Sc3SeS2 (Immm), (001) surface, 11.1 Å film
functional: PBEsol
surface energy per unit area: 1.30 J/m^2

Ca₂Cu₂Ga (#15), (0 1 0)-oriented surface, 11.1 Å thin film
functional: SevenNet-0 (machine-learned potential)
surface energy per unit area: 0.65 J/m^2

ordered GaP₀.₂As₀.₄Sb₀.₄ (#119), (1 0 0)-oriented surface, 4.1 Å thin film
functional: r2SCAN
surface energy per unit area: 0.51 J/m^2

Pd2Au3In8 (Cmmm), (100) surface, 9.2 Å film
functional: PBEsol
surface energy per unit area: 0.66 J/m^2

BaLaNO (#160), (112̄0)-oriented surface, 9.4 Å thin film
functional: TM
remark: doubtful: it includes the strain energy of another functional's geometry
surface energy per unit area: 1.07 J/m^2

InAl3As3Sb (R3m), (11-20) surface, 6.3 Å film
functional: r2SCAN
surface energy per unit area: 0.71 J/m^2

MgTe₃Zn₂ (#20), (1 1 0)-oriented surface, 17.7 Å thin film
functional: PBEsol+U
remark: doubtful: it includes the strain energy of another functional's geometry
surface energy per unit area: 0.43 J/m^2

BiKSSe (#160), (112̄0)-oriented surface, 6.2 Å thin film
functional: PBEsol
surface energy per unit area: 0.53 J/m^2

Al₂As₃In (#31), (1 0 0)-oriented surface, 4.1 Å thin film
functional: rev-vdW-DF2
remark: doubtful: it includes the strain energy of another functional's geometry
surface energy per unit area: 0.65 J/m^2

ordered AlP₀.₂Sb₀.₈ (#160), (112̄0)-oriented surface, 8.5 Å thin film
functional: HSE06
surface energy per unit area: 0.58 J/m^2

ordered Cd₀.₅Zn₀.₅O (#33), (1 0 0)-oriented surface, 5.9 Å thin film
functional: MACE-MPA-0 (machine-learned potential)
surface energy per unit area: 0.67 J/m^2

Pb₃SSe₃Sn (#8), (0 1 0)-oriented surface, 6.4 Å thin film
functional: PET-OMat-S (machine-learned potential)
surface energy per unit area: 0.39 J/m^2